First-principles data

InMoO3 (space group R32), start: HSE06 by spin-polarised G0W0 from HSE06 → margin from the conduction edge up to the lowest empty d level by G0W0 from HSE06 1.32 eV
triclinic MnF$_6$ (space group P$\bar{1}$, no. 2) by spin-polarised G0W0 from HSE06 → margin from the conduction edge up to the lowest empty d level by G0W0 from HSE06 0.00 eV
Zn₂GaMoO₅ (space group R3m), start: HSE06 by spin-polarised G0W0 from HSE06 → margin from the conduction edge up to the lowest empty d level by G0W0 from HSE06 1.98 eV
orthorhombic FeZnO$_2$ (space group Amm2, no. 38) by spin-polarised G0W0 from HSE06 → margin from the conduction edge up to the lowest empty d level by G0W0 from HSE06 3.20 eV